Calculated properties

Ca3NaO6Ru(01-12) (R-3c) by DFT-r2SCAN → E_surf 1.19 J m-2
Ag2K2Se4Sn (P2/c), neutral vacancy on the Ag sublattice, Ag-rich by r2SCAN+rVV10 → energy of formation 1.02 eV
Hg2Tb (P6/mmm) by r2SCAN+D4 (remark: 4f moments left out; the magnetic order is undecided) → maximum magnetic moment on an individual atom 0.12 Bohr magnetons, μ_0M 0.04 T, magnitude of the spin polarization at the Fermi level 23 %
Fe9HfZr2 (P3m1) by DFT-r2SCAN → maximum magnetic moment on an individual atom 3.15 Bohr magnetons, μ_0M 1.31 T, magnitude of the spin polarization at the Fermi level 8 %, energetic preference for ferromagnetism over the lowest-lying alternative ordering 67 meV per magnetic atom
Ho2MgO6Ti (P21/c) by DFT-r2SCAN → shear modulus 100 GPa, E 253 GPa
BaMn2O11Ru4 (C2/c) by DFT-r2SCAN → net spin moment 0.11 Bohr magnetons per atom
Ga2O8Si2Sr feldspar by DFT-r2SCAN → density 3.74 g cm⁻³, formation energy ΔE_cp relative to the most competing phases 19 meV/atom, cohesion energy 5.81 eV/atom
Ge4SeSnTe4 (R3m), Ag atom occupying a Sn lattice site by a hydrogen-like model (on r2SCAN's band mass) (remark: a hydrogen-like estimate) → acceptor CTL w.r.t. VBM 0.00 eV, depth of the defect's deepest level from the nearer band edge 0.00 eV
Os2Ta2Tb (I4/mmm) by DFT-PBEsol → bulk modulus B_0 190 GPa
thallium(I) orthoborate (P63/m), neutral vacancy on the O sublattice, O-rich by r2SCAN+rVV10 → energy of formation 5.00 eV
K4O10U3 (I4/mmm) by DFT-r2SCAN → density 6.05 g cm⁻³, formation energy ΔE_cp relative to the most competing phases 22 meV/atom, cohesion energy 5.87 eV/atom
Ba2Au2In (C2/c) by DFT-r2SCAN → atomic volume 30.6 Å^3/atom
rock-salt SrO (Fm-3m) by HSE06 (on a learned potential's structures, which DFT didn't relax again where its forces were small, with any size correction from that potential's own relaxations, and in HSE06's lattice) → HSE06-calculated migration energy E_m of Cu_i along the easiest route 0.184 eV
CsNaO3Ti(010) (Cmcm) by DFT-r2SCAN → E_surf 0.51 J m-2
Ge24Pt11Zn (P2/m) by DFT-r2SCAN → E_form -0.28 eV/atom
BeS4Zn3 (R3m) by DFT-r2SCAN → electronic contribution to the dielectric constant from r2SCAN 5.30
AsNiO4 (I41md) by r2SCANh → net spin moment 0.17 Bohr magnetons per atom
O20Sn9Ti (C2/m) by DFT-r2SCAN → self-trapped electron level depth 0.79 eV, electron self-trapping energy 0.07 eV
Cd3Te4Zn (P-43m) by r2SCAN+rVV10 → calculated E_gap 1.29 eV
cubic scandium oxide (Ia-3), Zr atom occupying a Sc lattice site by the study of a defect in HSE06 (with r2SCAN's lattice and size correction) → E_A − E_VBM of the defect (HSE06) 5.27 eV, deepest defect energy level above the VBM or below the CBM, whichever is closer (DFT-HSE06) 0.62 eV, HSE06 donor transition level of the dopant below the conduction-band minimum 0.62 eV
TiCd (P4/nmm), (001) surface by DFT-r2SCAN → adsorption energy of the undissociated H2O molecule with the r²SCAN meta-GGA -0.28 eV
BaTiO3 (Amm2) by DFT-HSE06 → E_form -3.23 eV/atom [expt.: BaTiO3 (P4mm): formation enthalpy = -1659.8 kJ/mol (298 K)]
Ga4NiY(100) (Cmcm), no spin by DFT-r2SCAN → work function 4.21 eV
ZrNbO4F (Cc) by DFT-r2SCAN → density 4.92 g cm⁻³, formation energy ΔE_cp relative to the most competing phases 99 meV/atom, cohesion energy 6.74 eV/atom
Ir2O7Sr3(100) (P2/c) by DFT-r2SCAN → ionization potential 2.16 eV
TeSe5 (C2) by DFT-HSE06 → calculated minimum direct energy gap 1.49 eV, calculated fundamental gap including spin–orbit effects 1.32 eV
C2Ho2Se(31-1) (C2/c) by DFT-r2SCAN → work function 2.98 eV
Br2HgLi2S (Cmc21) by HSE06+D3 → atomic volume 24.0 Å^3/atom
InSc2Te4 (Cmcm) by r2SCAN+rVV10 → atomic volume 29.3 Å^3/atom
Ca2O8Zr3 (C2/m), Cu interstitial defect by DFT-r2SCAN → volume occupied by a single inserted Cu atom 4.9 Å3, total magnetic moment of the cell with one extra Cu atom relative to the pristine cell 0.00 Bohr magnetons
GaO2V (C2/m) by r2SCAN+U → density 5.51 g cm⁻³, formation energy ΔE_cp relative to the most competing phases 179 meV/atom, DOS(E_F) 0.06 per eV per atom
Y3Pt5Cu2 (P4/mbm), (100) surface by DFT-r2SCAN → work function 3.67 eV